compound  case  method  remark  Si 2p core-level shift (CLS) referenced to the average binding energy inside the 4H-SiC with the defect absent [eV]  Si 2p ΔBE (initial-state part, ref. mean BE inside 4H-SiC without the defect) [eV]  screening contribution to the Si 2p binding-energy shift, referenced to the average peak position inside the 4H-SiC without the defect [eV]
4H-SiC(11-20)/SiO2 interface structure  Si atom (bonded to 1 H at 1.46 Å, 2 O at 1.63 to 1.64 Å and 1 C at 1.88 Å; 1.7 Å from the defect's centre; 0.7 Å into the amorphous SiO2 from the interface) at an O vacancy (charge +2; 1.7 Å into the amorphous SiO2 from the interface) in a stack  PBEsol ΔSCF on HSE06 geometries  atoms' shifts narrowly missed their lab check; one small model of the interface; a bond of the stack has broken; a final state kept from drawing electrons into an empty level; the frozen core made Si's shifts 12% too large in test molecules; includes this model's interface dipole  2.03  1.33  0.70